Calculated properties

With r2SCAN+rVV10 shifted to the HSE06 gap, we obtain for tetragonal Fr2YbI4 (I4/mmm) an optical absorption edge at 1 μm⁻¹ (direct transitions only) of 3.16 eV, a calculated absorption threshold measured from the band-gap energy of 0.12 eV, an optical absorption edge at 10 μm⁻¹ (direct transitions only) of 4.00 eV, a 589 nm absorption coefficient due to k-conserving transitions of 0.00 per μm and an ideal PCE at 0.5 μm absorber thickness (direct transitions only) of 3.0 %.